Calculated properties

perturbation theory (r2SCAN) run on Sn3As3P [I213], temperature: 900, bands: hse06, carriers: holes, doping: 19 finished: ε_∞ (AMSET input) = 14.6
perturbation theory (r2SCAN) run on SrLa2C6 [P21] finished: ε_∞ (AMSET input) = 8.6
perturbation theory (r2SCAN) run on CuAuWTe4 [P-42c], temperature: 600, bands: hse06, carriers: holes, doping: 19 finished: ε_∞ (AMSET input) = 9.2
perturbation theory (r2SCAN) run on zinc-blende GaAs [F-43m], temperature: 300, bands: hse06, carriers: electrons, doping: 18 finished: ε_∞ (AMSET input) = 11.6
perturbation theory (r2SCAN) run on In4S3 [C2/m], temperature: 600, bands: hse06, carriers: holes, doping: 19 finished: ε_∞ (AMSET input) = 8.6
perturbation theory (r2SCAN) run on Se5S [C2], temperature: 600, bands: hse06, carriers: holes, doping: 19 finished: ε_∞ (AMSET input) = 8.6
perturbation theory (r2SCAN) run on Se8S [C2] finished: ε_∞ (AMSET input) = 9.9
perturbation theory (r2SCAN) run on cinnabar-type HgSe [P3221], temperature: 600, bands: hse06, carriers: electrons, doping: 19 finished: ε_∞ (AMSET input) = 10.1
perturbation theory (r2SCAN) run on BaSe2 [C2221], temperature: 600, bands: hse06, carriers: electrons, doping: 19 finished: ε_∞ (AMSET input) = 6.6
perturbation theory (r2SCAN+U) run on Na2Ni3O7 [P-1], temperature: 600, bands: hse06, carriers: holes, doping: 19 finished: ε_∞ (AMSET input) = 7.0
perturbation theory (r2SCAN) run on Te4S [P3221], temperature: 300, bands: hse06, carriers: holes, doping: 19 finished: ε_∞ (AMSET input) = 19.2
perturbation theory (r2SCAN) run on ordered ZnAs0.5P0.5 [Pca21], temperature: 600, bands: hse06, carriers: electrons, doping: 19 finished: ε_∞ (AMSET input) = 14.8
perturbation theory (r2SCAN) run on TlInSe2 [I4/mcm] finished: ε_∞ (AMSET input) = 8.4
perturbation theory (r2SCAN) run on chalcopyrite AgGaTe2, temperature: 600, bands: hse06, carriers: holes, doping: 19 finished: ε_∞ (AMSET input) = 10.0
perturbation theory (r2SCAN) run on AgCu2Sc3Se6 [P31m], temperature: 900, bands: hse06, carriers: holes, doping: 19 finished: ε_∞ (AMSET input) = 9.9
perturbation theory (r2SCAN) run on LiAlGe6 [P-1], temperature: 900, bands: hse06, carriers: holes, doping: 19 finished: ε_∞ (AMSET input) = 18.1